compound; space group; system; theory; remark; result; experimental value
manganese cobalt oxide (MnCoO₃); R3̄; -; WC; not the ground state; net moment 1.20 μB/atom; saturation moment per atom = 0.14 μB (ilmenite, approximate, per formula unit)
sodium monosulfide; -; film with its surfaces parallel to the (111) planes, thickness ≈ 11 Å; HSE06@PBE; -; calculated band gap 3.37 eV; -
LiH₂N; C2; neutral Li vacancy (VLi) (4-fold site), 32 atoms per supercell; GGA-PBE; -; "net spin moment of the cell 0.999 μB; largest spin moment on one atom 0.157 μB"; -
Pt₂GeSi; P2₁; (001) facet, 10.9 Å thick layer; GGA-PBEsol; -; work function 4.69 eV; -
Mo3Co3Ge2Si2; Pm; -; PET-OMat-S (machine-learned potential); -; volume 14.1 Å³/atom; -
4H-Ag; P63/mmc; (0001) surface, 4.8 Å film; GGA-PBEsol; doubtful; density of states within about 0.2 eV of the Fermi level 0.301 states/eV per atom; -
tin zinc oxide (Sn₅ZnO₆); Pmm2; two-dimensional structure, 1 layer thick; PBE+D3(BJ); -; "mean distance to the nearest neighbour 2.143 Å; height between the outermost atoms 2.523 Å; lattice constant a 4.026 Å; lattice constant b 10.98 Å"; -
Fe3CoNi8; Pmmm; -; MACE-MPA-0 (machine-learned potential); -; energy of formation -0.08 eV/atom; -
vacancy-ordered double perovskite rubidium hexachlorotellurate(IV); Fm3̄m; (111) facet, 18.3 Å thick layer; GGA-PBE; -; ionization energy 6.23 eV; -
YB4; P4/mbm; (100) surface, 14.2 Å film; GGA-PBE; -; density of states within about 0.2 eV of the Fermi level 0.223 states/eV per atom; -
rock-salt strontium monotelluride; -; (110) facet, 18.7 Å thick layer; r²SCAN+D4; -; ionization energy 4.31 eV; -
hexagonal tantalum heminitride; P3̄1m; (101̄0) facet, 18.2 Å thick layer; GGA-PBE; -; work function 4.06 eV; -